[DD-r2SCAN] bixbyite In2O3 (Ia-3), Mg_{In}–Si_{In}, global-minimum configuration found for each charge state (remark: not checked against measurements): relaxation volume in charge state 0 = -11.8 Å^3, biaxial strain coefficient of the defect formation energy ((001) plane, tensile positive), lowest value over all orientations, charge state 0 = 64 meV/%, max. slope of formation energy vs. (001) biaxial tensile strain across orientational variants of the defect, charge 0 = 186 meV/%, rate of change of the formation energy with uniaxial-stress tensile strain along [110], q = 0, lowest value over orientations = -7 meV/%, dE_f/dε for uniaxial stress ∥ [110] (ε > 0 in tension, q = 0, max. over orientations) = 69 meV/%
[r²SCAN] HfO2 (Pca21), C_{O}–Sc_{Hf}, global-minimum configuration found for each charge state (remark: not checked against measurements): V_rel (q = -1, EF = VBM) = 7.1 Å^3, charge-state -1 relaxation volume, Fermi level pinned to the conduction band edge = 5.3 Å^3, change in formation energy per unit tensile biaxial strain in the (001) plane for charge state -1 with the Fermi level at the valence band maximum = -71 meV/%, dE^f/dε under [100] uniaxial tension, charge state -1, EF = EV = 77 meV/%
[r²SCAN] wurtzite GaN (P63mc), S on N's site next to interstitial H, in its lowest form at each charge (remark: the pair may not be bound; not checked against measurements): V_rel (q = +2, EF = VBM) = 17.8 Å^3, charge-state +2 relaxation volume, Fermi level pinned to the conduction band edge = 29.2 Å^3, change in formation energy per unit tensile biaxial strain in the (001) plane for charge state +2 with the Fermi level at the valence band maximum = -366 meV/%, dE_f/dε for uniaxial stress ∥ [100] (ε > 0 in tension, q = +2, EF = E_VBM, min. over orientations) = -155 meV/%, formation energy change per unit tensile strain under [100] uniaxial stress, highest value over orientations, q = +2, EF at the valence band maximum = -106 meV/%
[GGA-PBEsol] CaF2 (Fm-3m), interstitial Pt, in the lowest form on its migration path (remark: a rival form or path lies close; not checked against measurements): relaxation volume in charge state 0 = 31.3 Å^3
[HSE] cubic Sc2O3 (Ia-3), N_{O}–Va_{Sc}, global-minimum configuration found for each charge state (remark: not checked against measurements): V_rel (q = +1, EF = VBM) = 1.1 Å^3, charge-state +1 relaxation volume, Fermi level pinned to the conduction band edge = 2.4 Å^3
[HSE] diamond-cubic Ge (Fd-3m), Bi on Ge's site next to C on Ge's site, in its lowest form at each charge: V_rel (q = +1, EF = VBM) = -9.9 Å^3, charge-state +1 relaxation volume, Fermi level pinned to the conduction band edge = -1.8 Å^3, change in formation energy per unit tensile biaxial strain in the (001) plane for charge state +1 with the Fermi level at the valence band maximum = 58 meV/%, dE_f/dε for uniaxial stress ∥ [110] (ε > 0 in tension, q = +1, EF = E_VBM, min. over orientations) = 21 meV/%, formation energy change per unit tensile strain under [110] uniaxial stress, highest value over orientations, q = +1, EF at the valence band maximum = 36 meV/%
[r²SCAN] MoP (P-6m2), one O atom captured by the P monovacancy, O adjacent to 3 Mo (remark: rough, from a coarse k-mesh): relaxation volume = -2.6 Å^3
[HSE] Si2N2O (Cmc21), B on Si's site next to O on N's site, in its lowest form at each charge (remark: not checked against measurements): relaxation volume in charge state 0 = -6.5 Å^3, slope of the defect formation energy versus biaxial strain in the (001) plane (tensile positive) for charge state 0 = 75 meV/%, strain coefficient of the formation energy for uniaxial stress along [100], tension positive, charge state q = 0 = 40 meV/%
[HSE] alpha-Al2O3 (R-3c), C on Al's site next to Mg on Al's site, in its lowest form at each charge (remark: not checked against measurements): relaxation volume in charge state 0 = 5.5 Å^3, slope of the defect formation energy versus biaxial strain in the (001) plane (tensile positive) for charge state 0 = -43 meV/%, rate of change of the formation energy with uniaxial-stress tensile strain along [100], q = 0, lowest value over orientations = -28 meV/%, dE_f/dε for uniaxial stress ∥ [100] (ε > 0 in tension, q = 0, max. over orientations) = -8 meV/%
[r²SCAN] AlN, Ca_{Al}–Ge_{Al}, global-minimum configuration found for each charge state (remark: the pair may not be bound; not checked against measurements): V_rel (q = -2, EF = VBM) = 22.0 Å^3, charge-state -2 relaxation volume, Fermi level pinned to the conduction band edge = 8.5 Å^3, change in formation energy per unit tensile biaxial strain in the (001) plane for charge state -2 with the Fermi level at the valence band maximum = -546 meV/%, dE_f/dε for uniaxial stress ∥ [100] (ε > 0 in tension, q = -2, EF = E_VBM, min. over orientations) = -206 meV/%, formation energy change per unit tensile strain under [100] uniaxial stress, highest value over orientations, q = -2, EF at the valence band maximum = -188 meV/%
[r²SCAN] Nb2N (P-31m), one C atom captured by the N monovacancy, energetically preferred N site, 6 Nb in the coordination shell of C (remark: rough, from a coarse k-mesh): relaxation volume = 1.1 Å^3
[HSE] β-Si3N4 (P63/m), Al_{Si}–B_{Si}, global-minimum configuration found for each charge state (remark: not checked against measurements): relaxation volume in charge state 0 = -0.4 Å^3, slope of the defect formation energy versus biaxial strain in the (001) plane (tensile positive) for charge state 0 = -207 meV/%, rate of change of the formation energy with uniaxial-stress tensile strain along [100], q = 0, lowest value over orientations = -136 meV/%, dE_f/dε for uniaxial stress ∥ [100] (ε > 0 in tension, q = 0, max. over orientations) = 21 meV/%
[r²SCAN] Si, Bi_{Si}–Te_{Si}, global-minimum configuration found for each charge state: V_rel (q = +1, EF = VBM) = 27.3 Å^3, charge-state +1 relaxation volume, Fermi level pinned to the conduction band edge = 24.5 Å^3, change in formation energy per unit tensile biaxial strain in the (001) plane for charge state +1 with the Fermi level at the valence band maximum = -209 meV/%, dE_f/dε for uniaxial stress ∥ [110] (ε > 0 in tension, q = +1, EF = E_VBM, min. over orientations) = -116 meV/%, formation energy change per unit tensile strain under [110] uniaxial stress, highest value over orientations, q = +1, EF at the valence band maximum = -80 meV/%
[DD-r2SCAN] ZnO, point defect Pt_{Zn}, global-minimum configuration found for each charge state (remark: not checked against measurements): V_rel (q = +1, EF = VBM) = 8.5 Å^3, charge-state +1 relaxation volume, Fermi level pinned to the conduction band edge = 11.0 Å^3, change in formation energy per unit tensile biaxial strain in the (001) plane for charge state +1 with the Fermi level at the valence band maximum = -198 meV/%, dE_f/dε for uniaxial stress ∥ [100] (ε > 0 in tension, q = +1, EF = E_VBM, min. over orientations) = -125 meV/%, formation energy change per unit tensile strain under [100] uniaxial stress, highest value over orientations, q = +1, EF at the valence band maximum = -19 meV/%
[DD-r2SCAN] cubic BAs (F-43m), As on B's site next to As on B's site, in its lowest form at each charge (remark: the spin is unsure; the pair may not be bound; not checked against measurements): V_rel (q = +2, EF = VBM) = 35.2 Å^3, charge-state +2 relaxation volume, Fermi level pinned to the conduction band edge = 33.2 Å^3, minimum dE_f/dε over defect orientations for biaxial tensile strain in the (001) plane, q = +2, EF at the VBM = -524 meV/%, largest (most positive) strain derivative of the formation energy among defect orientations, (001) biaxial tension, charge state +2, Fermi level at the valence band maximum = -423 meV/%, dE_f/dε for uniaxial stress ∥ [110] (ε > 0 in tension, q = +2, EF = E_VBM, min. over orientations) = -279 meV/%, formation energy change per unit tensile strain under [110] uniaxial stress, highest value over orientations, q = +2, EF at the valence band maximum = -198 meV/%
[r²SCAN] 4H-SiC, P_{Si}–Va_{Si}, global-minimum configuration found for each charge state (remark: the spin is unsure; not checked against measurements): relaxation volume in charge state 0 = -0.2 Å^3, slope of the defect formation energy versus biaxial strain in the (001) plane (tensile positive) for charge state 0 = 12 meV/%, rate of change of the formation energy with uniaxial-stress tensile strain along [100], q = 0, lowest value over orientations = 1 meV/%, dE_f/dε for uniaxial stress ∥ [100] (ε > 0 in tension, q = 0, max. over orientations) = 7 meV/%
[r²SCAN] GaAs, Be_{Ga}–Va_{As}, global-minimum configuration found for each charge state: relaxation volume in charge state 0 = -18.8 Å^3, biaxial strain coefficient of the defect formation energy ((001) plane, tensile positive), lowest value over all orientations, charge state 0 = 70 meV/%, max. slope of formation energy vs. (001) biaxial tensile strain across orientational variants of the defect, charge 0 = 152 meV/%, rate of change of the formation energy with uniaxial-stress tensile strain along [110], q = 0, lowest value over orientations = 12 meV/%, dE_f/dε for uniaxial stress ∥ [110] (ε > 0 in tension, q = 0, max. over orientations) = 137 meV/%
[HSE] GaP, Mg_{Ga}–Va_{P}, global-minimum configuration found for each charge state (remark: not checked against measurements): V_rel (q = -2, EF = VBM) = -14.7 Å^3, charge-state -2 relaxation volume, Fermi level pinned to the conduction band edge = -8.3 Å^3, minimum dE_f/dε over defect orientations for biaxial tensile strain in the (001) plane, q = -2, EF at the VBM = 19 meV/%, largest (most positive) strain derivative of the formation energy among defect orientations, (001) biaxial tension, charge state -2, Fermi level at the valence band maximum = 238 meV/%, dE_f/dε for uniaxial stress ∥ [110] (ε > 0 in tension, q = -2, EF = E_VBM, min. over orientations) = -24 meV/%, formation energy change per unit tensile strain under [110] uniaxial stress, highest value over orientations, q = -2, EF at the valence band maximum = 143 meV/%
[HSE] MgO, B_{Mg}–Li_{Mg}, global-minimum configuration found for each charge state (remark: not checked against measurements): V_rel (q = +1, EF = VBM) = 1.8 Å^3, charge-state +1 relaxation volume, Fermi level pinned to the conduction band edge = 12.2 Å^3
[r²SCAN] AlAs, point defect Mn_{Al}, global-minimum configuration found for each charge state (remark: not checked against measurements): relaxation volume in charge state 0 = 1.9 Å^3, slope of the defect formation energy versus biaxial strain in the (001) plane (tensile positive) for charge state 0 = -10 meV/%, rate of change of the formation energy with uniaxial-stress tensile strain along [110], q = 0, lowest value over orientations = -5 meV/%, dE_f/dε for uniaxial stress ∥ [110] (ε > 0 in tension, q = 0, max. over orientations) = -5 meV/%
[HSE] rutile SnO2 (P42/mnm), point defect Ca_{i}, in the most stable geometry along its diffusion pathway (remark: not checked against measurements): V_rel (q = +2, EF = VBM) = 16.8 Å^3, charge-state +2 relaxation volume, Fermi level pinned to the conduction band edge = 34.4 Å^3
[HSE] monoclinic ZrO2, Si_{Zr}–Si_{Zr}, global-minimum configuration found for each charge state (remark: not checked against measurements): V_rel (q = +1, EF = VBM) = -6.8 Å^3, charge-state +1 relaxation volume, Fermi level pinned to the conduction band edge = -7.4 Å^3
[DD-r2SCAN] InP, P_{In}–Si_{In}, global-minimum configuration found for each charge state: V_rel (q = +2, EF = VBM) = -23.8 Å^3, charge-state +2 relaxation volume, Fermi level pinned to the conduction band edge = 4.3 Å^3, minimum dE_f/dε over defect orientations for biaxial tensile strain in the (001) plane, q = +2, EF at the VBM = 65 meV/%, largest (most positive) strain derivative of the formation energy among defect orientations, (001) biaxial tension, charge state +2, Fermi level at the valence band maximum = 111 meV/%, dE_f/dε for uniaxial stress ∥ [110] (ε > 0 in tension, q = +2, EF = E_VBM, min. over orientations) = -13 meV/%, formation energy change per unit tensile strain under [110] uniaxial stress, highest value over orientations, q = +2, EF at the valence band maximum = 81 meV/%
[HSE] rutile GeO2 (P42/mnm), vanadium on the germanium site, global-minimum configuration found for each charge state (remark: not checked against measurements): V_rel (q = -1, EF = VBM) = 4.3 Å^3, charge-state -1 relaxation volume, Fermi level pinned to the conduction band edge = -4.2 Å^3